First-principles data

crystal; symmetry; method; computed band gap [eV]
YSc2Ga2N5; R-3m, No. 166; HSE06 hybrid DFT; 2.03